According to r2SCANh, ordered Cs0.5K0.5ClO4 (R-3m, No. 166) has a theoretical E_gap of 7.74 eV. At the HSE06 level, Bi2Ge2S5 (P-3m1, No. 164) shows a theoretical E_gap of 0.98 eV. According to r²SCAN, Ca2TiO4 (P4122, No. 91) has a theoretical E_gap of 3.71 eV. According to HSE06, SnSi2S6 (C2/c, No. 15) has a theoretical E_gap of 2.71 eV. According to HSE06, Ra3Si6O9N4 (P3, No. 143) has a theoretical E_gap of 5.66 eV. At the DD-r2SCANH with spin-orbit coupling level, Y6WO12 (R-3) shows a theoretical E_gap of 5.33 eV. According to HSE06, Cs3ErTe3 (C2/m, No. 12) (remark: 4f levels left out) has a theoretical E_gap of 2.90 eV. According to r²SCAN, Ca11Fe2N10 (Cm, No. 8) has a theoretical E_gap of 0.81 eV. According to HSE06, CrPS3 (C2/m, No. 12) has a theoretical E_gap of 0.70 eV. At the r2SCAN+rVV10 level, K2MgZrMo4O16 (C2/m, No. 12) shows a theoretical E_gap of 3.59 eV. At the r2SCAN+rVV10 level, Cu2ZnGeTe2Se2 (C2) shows a theoretical E_gap of 0.13 eV. At the DD-r2SCANH with spin-orbit coupling level, RbBiSiS4 (P21/c) shows a theoretical E_gap of 2.70 eV. According to HSE06, ScCrOSe2 (Pnma, No. 62) has a theoretical E_gap of 1.41 eV. At the r2SCAN+rVV10 level, La2InSi2 (Pbam, No. 55) shows a theoretical E_gap of 0.00 eV. At the r²SCAN level, Zn2TiON2 (Cmc21) shows a theoretical E_gap of 2.76 eV. At the r2SCANh level, RaTi6O13 (P-1) shows a theoretical E_gap of 4.00 eV. At the HSE06+D3 level, Bi4SnS7 (P-3m1, No. 164) shows a theoretical E_gap of 0.95 eV. According to HSE06, Ruddlesden-Popper Ba2ZrO4 (I4/mmm) has a theoretical E_gap of 4.61 eV. According to HSE06, Sc2Ti2O7 (C2/m) has a theoretical E_gap of 5.44 eV. According to HSE06, GeSeS (P21/c, No. 14) has a theoretical E_gap of 2.69 eV. According to HSE06, ditellurium pentoxide (P21, No. 4) has a theoretical E_gap of 3.21 eV. According to HSE06, LaHCl2 (P63/mmc) has a theoretical E_gap of 5.69 eV. At the HSE06 level, Sr4Al6O12Se (I-43m, No. 217) shows a theoretical E_gap of 4.14 eV. At the HSE06 level, Ca3GaAs3 (Pnma, No. 62) shows a theoretical E_gap of 1.02 eV.